DFT results

BaCaO2 [P-6m2]; PBE; elastic stiffness constant C13 23.54 GPa; elastic stiffness constant C33 216.5 GPa; elastic stiffness constant C44 11.99 GPa
KNa7Co2O6 [C2/m]; PBE+U; a-axis lattice constant 10.86 Å; unit-cell parameter b 4.387 Å; unit cell dimension c 10.79 Å; angle between the a and c axes of the conventional cell 92.60 degrees
PbMoCSn [P3m1]; PET-OMat-S (machine-learned potential); lowest optical-branch frequency at the BZ center (negative for an imaginary mode) 34.47 cm^-1
TiSi2O6 [C222], (001)-plane biaxial strain: +1.5%; RPBE (remark: doubtful); conduction-band effective mass 3.45 mₑ
Ga2NP [R3m]; PBEsol; a-axis lattice constant 3.510 Å; unit cell dimension c 17.49 Å; ρ_calc 4.923 g/cc; mean nearest-neighbour distance 2.065 Å
CaAl2S4 [Fd-3m]; PET-OMat-S (machine-learned potential); volume 21 Å3/atom
Mn2PtO3 [P-3m1], lattice fixed to that of Mn2NiO3; PBEsol; D(E) averaged from about 0.2 eV below to about 0.2 eV above E_F 0.639 states/eV per atom; DOS spin polarization near E_F 12.18 %; highest spin magnetic moment among all atomic sites 3.408 Bohr magnetons
ZrSiC2 [P3m1]; LDA (remark: doubtful); conduction-band effective mass 0.48 mₑ
Cu2In2HfSnO8 [Imm2]; r2SCAN; calculated E_g 0.0 eV
SnGeO4 [P321], under 2 GPa pressure; PBEsol; conduction-band effective mass 0.39 mₑ
PdSi [P213]; PET-OMAD-S (machine-learned potential); polycrystalline shear modulus in the Voigt-Reuss-Hill approximation 35.18 GPa; polycrystalline Young's modulus (Hill) 98.73 GPa; elastic stiffness constant C11 212.2 GPa; elastic stiffness constant C12 148.6 GPa; elastic stiffness constant C44 37.63 GPa; ν (Hill average) 0.403
Cd2SnGeO6 [R3], lattice fixed to that of Cu2SnGeO6; PBEsol; mean nearest-neighbour distance 1.912 Å; average distance from the Cd site to its 6 nearest neighbors 2.299 Å
TiSiC2 [P63mc], (0001)-plane biaxial strain: +1%; PET-OMAD-S (machine-learned potential); lowest optical-branch frequency at the BZ center (negative for an imaginary mode) 109.8 cm^-1
InAl5N6 [Cm]; rev-vdW-DF2; calculated E_g 2.7 eV
BiSbSe2Te [R3m], (0001)-plane biaxial strain: +1.2%; PET-OMAD-S+D3(BJ) (machine-learned potential); elastic strain energy 1.393 meV per atom; direction-averaged in-plane stress σ_ip (positive for tension) 0.675 GPa
anatase TiO2 [I41/amd], +1% uniaxial strain along [110]; CHGNet 0.3.0 (machine-learned potential); elastic strain energy 0.397 meV per atom; stress along the uniaxial loading direction (positive for tension) 1.141 GPa